- BAlAsBi (space group R3m), (11-20) surface, 5.9 Å film: DFT (LDA) surface energy γ 0.75 J/m^2
- rhombohedral PbSnTe2(11-20) surface (space group No. 166), 9.0 Å film: DFT-PBEsol surface energy γ 0.32 J/m^2
- beta-silicon nitride(0001) surface, 7.3 Å film: DFT (LDA) (remark: doubtful: it includes the strain energy of another functional's geometry) surface energy γ 3.07 J/m^2; vs observed: Si3N4 (phase not stated): mean surface energy 1.8 J/m² (clean powder surface)
- W (space group Im-3m), (110) surface, 6.7 Å film: BLYP+SOC (remark: doubtful: it includes the strain energy of another functional's geometry) surface energy γ 2.52 J/m^2; vs observed: W (Im-3m): mean surface energy 2.8 J/m² (crystal-vapor)
- fcc titanium(110) surface, 10.0 Å film: DFT-r2SCAN (remark: doubtful: it includes the strain energy of another functional's geometry) surface energy γ 2.00 J/m^2; vs observed: Ti (P63/mmc): mean surface energy 1.7 J/m²
- orthorhombic Sc2Pt3Si2(010) surface (space group No. 55), 13.0 Å film: DFT-r2SCAN surface energy γ 1.95 J/m^2
- tetragonal Nb2TaCN2(110) surface (space group No. 107), 6.6 Å film: DFT-r2SCAN surface energy γ 1.55 J/m^2
- trigonal InGaPAs(11-20) surface (space group No. 156), 4.1 Å film: DFT-PBE surface energy γ 0.40 J/m^2
- orthorhombic PdPtGeSi(100) surface (space group No. 31), 3.6 Å film: DFT-PBE (remark: doubtful: it includes the strain energy of another functional's geometry) surface energy γ 0.96 J/m^2
- orthorhombic Ba3Al2Si2(010) surface (space group No. 71), 12.5 Å film: MACE-MPA-0 (machine-learned potential) surface energy γ 0.63 J/m^2
- ZrTiSi4 (space group F222), (110) surface, 4.3 Å film: DFT-PBE surface energy γ 1.74 J/m^2
- SnSiO4 (space group I41/amd), (110) surface, 4.6 Å film: DFT (LDA) (remark: doubtful: it includes the strain energy of another functional's geometry) surface energy γ 1.42 J/m^2
- monoclinic HfTiS4(010) surface (space group No. 7), 18.6 Å film: PET-OMAD-S (machine-learned potential) surface energy γ 0.98 J/m^2
- monoclinic Mg4ZnO5(100) surface (space group No. 12), 17.2 Å film: DFT (LDA) (remark: doubtful: it includes the strain energy of another functional's geometry) surface energy γ 3.43 J/m^2
- zinc-blende cadmium oxide(110) surface, 10.9 Å film: DFT-PBEsol (remark: doubtful: it includes the strain energy of another functional's geometry) surface energy γ 0.76 J/m^2; vs observed: CdO (Fm-3m): mean surface energy 0.5 J/m² (rough surface enthalpy from heat of dissolution of powder, heat of solution calorimetry)
- NbPdSi (space group Pnma), (001) surface, 3.7 Å film: DFT-PBEsol surface energy γ 2.36 J/m^2